At the optB88-vdW//rev-vdW-DF2 level, breakdown of Mo(CO)(NO) already adsorbed on molybdenum (110) into Mo(CO)* and NO* (remark: this method puts whole depositions too far uphill) shows a reaction energy (each species adsorbed separately) of 0.42 eV. According to DFT (LDA), polar orthorhombic (Pca21) HfO2 with Sn on 6.25% of the cation sites (stress-free, one quasi-random Hf30Sn2O64 cell, uniform polarization reversal through the tetragonal structure) (remark: not checked against measurements) has a switching barrier of 73.0 meV per formula unit, an energy of the reversed state relative to the start, with the dopants left in place of 0.5 meV per formula unit and a spontaneous polarization (half the charge switched along c) of 55.6 μC/cm². According to B2GP-PLYP-D3(BJ)//ωB97X-D3(BJ), the electron-impact fragmentation of HfF2(NH2) gas into the positive ion HfF2⁺ and the negative ion NH2⁻ (remark: not checked against measurements) has a thermochemical threshold energy at 0 K of 11.45 eV. According to HSE06 + transition-state theory with r2SCAN prefactors, vacant O site in amorphous In–Ga–Zn oxide (In:Ga:Zn = 3:2:1) (sample #1, 174 atoms) (remark: a learned potential made the glass; not checked against measurements) has a log10 of the defect's diffusivity in cm²/s (charge +2, at 100 °C) of -20.5, a log10 of the defect's diffusivity in cm²/s (charge +2, at 200 °C) of -16.2, a log10 of the defect's diffusivity in cm²/s (charge +2, at 300 °C) of -13.4 and a log10 of the defect's diffusivity in cm²/s (charge +2, at 400 °C) of -11.5. According to DFT (r2SCAN), an O atom (neighbours In at 2.07 Å (which has 5 O), In at 2.09 Å (6 O), In at 2.20 Å (6 O); 3.6 Å from the defect) at an O vacancy (charge 0; the missing O was bonded to 2 In, 1 Ga and 1 Zn; nearest metals In at 1.6 Å, In at 2.0 Å, Zn at 2.5 Å, Ga at 2.8 Å and Zn at 3.6 Å) in amorphous In-Ga-Zn oxide (In:Ga:Zn = 5:1:3) (remark: such values missed their lab check; a learned potential made the glass) has a quadrupole coupling C_Q of ¹⁷O of 3.20 MHz and a field-gradient asymmetry η of 0.58. According to RPBE ΔSCF on r2SCAN+rVV10 geometries, an N atom (bonded to 2 Si and 3 Ti of the surface) of reacted NF3 (split into N (on Si and Ti), F (on Si) and 2 × F (on Ti)) on bare (001) surface of C54-TiSi2 (surface concentration Γ = 0.64 nm⁻²) (remark: not checked against measurements; the thin slab distorts; the surface is metastable, as it has a lower form; other products may be lower) has a core-level N 1s binding-energy shift (relative to N bonded to 3 F in gaseous NF3, after adding the adsorbate-free surface's work function) of -12.76 eV. According to HISS, near-interfacial V_O in an amorphous Al2O3/InGaZnO4 bilayer, both layers amorphous (0.2 Å into the amorphous InGaZnO4 from interface 1, total charge +2, reaction: H in the O vacancy + H on a nearby anion → the vacancy + H2) (remark: one path at one site in one model; not checked against measurements) has a forward barrier of 1.69 eV, a reverse barrier of 0.85 eV and a reaction energy (final less initial state) of 0.84 eV. At the LAK on r2SCAN geometries level, an O atom (bonded to 3 In and 1 Zn; 3.83 Å from the defect) (the higher in coupling of 2 such) at an O vacancy (charge +2; the missing O was bonded to 4 In; nearest metals In at 1.8 Å, In at 2.3 Å, In at 2.7 Å, In at 2.7 Å and In at 3.4 Å) in amorphous In-Zn mixed oxide with a molar In-to-Zn ratio of 1:1 (remark: such values missed their lab check; a learned potential made the glass; the structure isn't a minimum in HSE06; includes a lasting rearrangement of the glass; the sign means little, as η is near 1) shows a quadrupole coupling C_Q of ¹⁷O of -1.95 MHz. According to ωB97M-V/SMD//B3LYP-D4, Si–N bond cleavage in Si(CH3)(NH2)2-NHSiH3 (a cluster model of SiCN) by HF together with H3O⁺ in aqueous solution (explicit solvation by 3 extra waters, 1 molar etchant in preassociated form, associative channel) (remark: this method missed its lab check; no saddle was found, so a constrained structure stands in for it) has a Gibbs energy of the fourth transition state relative to the separated reactants (Si-N breaks, 25 °C) of -68.2 kJ/mol. At the r2SCAN-D4//ωB97X-D3(BJ) level, the gas-phase dissociation CoI → Co + I (remark: not checked against measurements; includes a large, rough spin-orbit shift) shows a bond dissociation energy at 0 K of 2.80 eV. According to r2SCAN+rVV10, SiMe3(NMe2) adsorbed on bare InP(110) (coverage 0.68 per nm², intact) (remark: this method missed its lab check) has an adsorption energy (negative if bound) of -1.17 eV. According to RPBE//rev-vdW-DF2, HCHO adsorbed on Ru(0001) (remark: the same calculation in rev-vdW-DF2 missed its lab check) has an adsorption energy (negative if bound) of -0.59 eV and a formation energy (against CH4(g), H2O(g) and H2(g)) of 1.78 eV. At the hybrid DFT (HSE06) level, H interstitial in an amorphous In-Zn mixed oxide (In:Zn = 2:1 by moles of metal) (sample #4 (168 atoms), Fermi level at the CBM, relative to ½H2) (remark: a learned potential made the glass; the activation energy is too high, to judge by measurements) shows a lowest formation energy plus long-range migration barrier (charge +1) of -0.26 eV. According to PBE0-D3(BJ)//ωB97X-D3(BJ), the gas-phase protolysis Ir(EtCp)(chd) + HCOOH → Ir(HCOO)(chd) + EtCpH (EtCpH: 1-ethylcyclopentadiene, chd: 1,3-cyclohexadiene) (remark: the same calculation in ωB97M-V missed its lab check on activation energies) has an activation enthalpy at 298 K (from separated reactants, singlet path) of 130.7 kJ/mol. According to PBEsol on r2SCAN+rVV10 geometries, Mg in place of Zn at the 180° domain wall on (10-10) in wurtzite ZnO (the zigzag inversion boundary IDB*, charge 0, one defect per 101 Å² of wall) (remark: not checked against measurements) has a binding energy to the wall (positive if they attract) of 0.014 eV and a size of its energy difference between the two domains of 0.000 eV. At the HSE06 + transition-state theory with r2SCAN prefactors level, H_i in amorphous InGaZnO4 (sample #2, 168 atoms) (remark: a learned potential made the glass; the activation energy is too high, to judge by measurements) shows an activation energy of the defect's diffusivity (charge +1, 100 to 400 °C) of 1.08 eV and a log10 of the diffusivity's Arrhenius prefactor in cm²/s (charge +1, 100 to 400 °C) of -1.9.